First-principles data

Cs₂PtClF₅ in I4mm by r²SCAN (remark: doubtful: the cell and its end members may not have kept one structure) → energy of mixing ΔE_mix (reference states: Cs₂PtF₆ and Cs₂PtCl₆, both in space group Fm-3m) 18.54 meV per atom
Cs₂PtCl₅F in I4mm by HSEsol (remark: doubtful: it includes the strain energy of another functional's geometry) → energy of mixing ΔE_mix (reference states: Cs₂PtF₆ and Cs₂PtCl₆, both in space group Fm-3m) 14.67 meV per atom